DFT results

When ordered CuCl₀.₅Br₀.₅ in P3m1, no. 156 (-0.8% biaxial strain in the (0001) plane) is calculated with PBE, the unit-cell edge length a is 3.912 Å, the lattice constant c is 19.67 Å, the ρ is 4.634 g/cm3, the mean nearest-neighbour distance is 2.383 Å, the shortest Cu nearest-neighbour distance is 2.320 Å and the maximum distance from Cu to its first-shell neighbors is 2.482 Å.

When SnSi3 in P-4m2 is calculated with HSE06, the calculated smallest direct gap is 1.036 eV.

We ran PET-MAD-S 1.6 (machine-learned potential) on Co2Al5 in P63/mmc (+1.6% biaxial strain in the (0001) plane) and found that its E_strained − E_unstrained is 5.326 meV atom⁻¹ and its direction-averaged in-plane stress σip (positive for tension) is 3.863 GPa.

We ran PBE+D3(BJ) on barium potassium sulfide (BaK₂S₂) in P-3m1, no. 164 and found that its bulk modulus B0 is 28 GPa.

When silver titanium chromium fluoride (Ag₆TiCr₂F₁₈) in P-3m1, no. 164 is calculated with r2SCAN, the net magnetization is 0.1 μ_B/atom.

We ran LDA+U on CdGe2SnO5 in P3m1 and found that its calculated energy gap is 0.0 eV.

We ran GW (G0W0 from PBE) on perovskite-type RbNbO3 in Amm2 and found that its calculated energy gap is 3.5 eV.

We ran LDA on Ag2Se in Cmcm (started as Pnma) and found that its bulk modulus B0 is 36 GPa.

We ran SevenNet-l3i5 (machine-learned potential) on Ag2MnN2 in P-3m1 and found that its C11 is 201.5 GPa, its C12 is 82.80 GPa, its C13 is 53.93 GPa, its C33 is 173.0 GPa and its C44 is -42.80 GPa.

We ran PBE on an atomically thin sheet of zirconium tin sulfide (ZrSnS₄) and found that its valence band maximum below the vacuum level is 6.6 eV.

We ran PBEsol on Ta2WCN2 in P-6m2 and found that its V/N is 11 Å3/atom.

When unstrained NiS (B8 (NiAs type), P63/mmc) is measured, the ordered moment is 1.5 μB (for Ni, at 0 K). We ran PBEsol on NiS in P63/mmc (on the lattice of NiSe) and found that its DOS within ~0.2 eV of EF is 0.842 states/eV per atom, its Fermi velocity averaged over the Fermi surface is 3.197 10⁵ m/s and its maximum spin magnetic moment on a single atom is 0.000 μB.

When Cd2HgF6 in Immm is calculated with HSE06@PBE, the calculated energy gap is 4.1 eV.

We ran PBE+D4 on GaB₇N₆P₂ in Cm, no. 8 (at 1.5 GPa) and found that its calculated energy gap is 0.6 eV.

We ran RPBE on NbHfCN in R3m, no. 160 (-1.5% uniaxial strain along [0001], other dimensions held) and found that its DOS within ~0.2 eV of EF is 0.341 states/eV per atom, its Fermi velocity averaged over the Fermi surface is 6.513 10⁵ m/s, its E_strained − E_unstrained is 3.923 meV atom⁻¹ and its uniaxial stress (+ tensile, − compressive) is -7.105 GPa.

When cesium copper fluoride (Cs₂CuF₆) in Fm-3m, no. 225 is calculated with r2SCAN+D3(BJ), the net magnetization is 0.1 μ_B/atom.